DFT results

## SrCu3, (11-20)-cut slab, film thickness ~10 Å
GGA-PBEsol results
remark: doubtful
density of states within about 0.2 eV of the Fermi level: 0.538 states/eV per atom

## HgZn2S2Te (100) surface (space group Imm2), 6.0 Å slab
r2SCAN meta-GGA results
surface energy: 0.32 J/m²

## Y2O2BrI (space group P4mm), ultrathin sheet, 2 monolayers
DFT-LDA results
theoretical band gap: 3.34 eV

## Pt4Cu5 (space group I4/mmm)
WC results
remark: doubtful: it includes the strain energy of another functional's geometry
formation energy: -0.10 eV per atom

## HfW2RuO8 (space group Cmm2), O-site Cl (Cl_O) (site 1 of 4), 1 out of 16
DFT-LDA results
remark: doubtful: it includes the strain energy of another functional's geometry
substitution energy: 3.12 eV

## Sc2HfPt9 (space group P4/mmm), neutral Pt vacancy (V_Pt) (site 4 of 4), calculated in a cell of 24 atoms
GGA-PBEsol results
density of states within about 0.4 eV of the Fermi level: 0.496 states/eV per atom

## Sr2PtCu3As4 (space group P-4m2), As-site Pb (Pb_As) (site 2 of 3), doped with 12.5% lead
r2SCAN meta-GGA results
density of states within about 0.4 eV of the Fermi level: 0.333 states/eV per atom

## Mg3Y3Au2Cu (space group P-62m), (10-10) surface, 13.0 Å film
r2SCAN+SOC results
work function: 3.21 eV

## ordered PbSe0.4Te0.6 (11-20) surface (space group R-3m), 8.9 Å slab
r2SCAN+rVV10 results
surface energy: 0.42 J/m²

## InGaAlAs3 (space group P3m1), neutral As vacancy (V_As) (next to 3 Al and 1 In), calculated in a cell of 24 atoms
DFT-LDA results
remark: doubtful: the moment doesn't fit the electron count, so bands are partly filled on this k-mesh
theoretical gap between filled and empty levels: 0.000 eV

## Ta2W (10-10) surface (space group P-3m1), 7.9 Å slab
GGA-PBEsol results
work function: 3.99 eV

## B31 nickel monosilicide (001) surface, 8.3 Å slab
GGA-PBEsol results
work function: 4.46 eV
experiment: NiSi (Pnma): work function = 4.82 eV

## GaAl2PAs2 (space group Immm), (001) surface, 5.7 Å film
r2SCAN meta-GGA results
density of states within about 0.2 eV of the Fermi level: 0.453 states/eV per atom

## Co11Pd3Ni2 (space group Pm), neutral Ni vacancy (V_Ni) (next to 10 Co, 1 Ni and 1 Pd), 32-atom cell, μ_i = μ_i(pure element)
MACE-MPA-0 (machine-learned potential) results
formation energy: 1.72 eV

## Pd2NiAu (space group R-3m)
HSE06 hybrid DFT results
remark: doubtful: it includes the strain energy of another functional's geometry
formation energy: -0.22 eV per atom

## Ca3LaY3Te8 (space group R-3m)
r2SCAN meta-GGA results
density of states within about 0.4 eV of the Fermi level: 0.329 states/eV per atom

## Li4Ba3Bi4 (space group C2/m), neutral Li interstitial, 33-atom cell, from the pure elements
MACE-MPA-0 (machine-learned potential) results
formation energy: 0.16 eV

## TaNb14Rh (space group P4/mmm), neutral Nb vacancy (V_Nb) (site 4 of 5), calculated in a cell of 32 atoms
GGA-PBEsol results
density of states within about 0.4 eV of the Fermi level: 1.021 states/eV per atom

## Ca2RhPt3Sn4 (space group P-4m2), neutral Ca vacancy, 30-atom cell
r2SCAN meta-GGA results
density of states within about 0.4 eV of the Fermi level: 0.446 states/eV per atom

## BaSrCrO4 (space group P21/m)
r2SCAN+rVV10 results
remark: doubtful: it includes the strain energy of another functional's geometry
formation energy: -2.80 eV per atom

## Au3Ag5In4 (space group P3m1), neutral Au-on-Ag antisite (next to 6 Ag and 6 In), 48-atom cell, from the pure elements
SevenNet-0 (machine-learned potential) results
formation energy: -0.38 eV

## Mg3BeGe4P8 (space group C2)
GGA-PBEsol results
hole mass (harmonic mean over directions): 0.303 m_e
median energy of the optical transitions: 4.082 eV
energy of mixing from MgGeP2 and BeGeP2 in the I-42d structure: 40.44 meV/atom

## Y2TaPt4Ge3 (space group C222), Au substituting for Pt (site 3 of 3), 1 in 12
GGA-PBEsol results
density of states within about 0.4 eV of the Fermi level: 0.556 states/eV per atom

## kesterite-type Cu2ZnGeTe4
PBEsol0 results
theoretical gap between filled and empty levels: 1.279 eV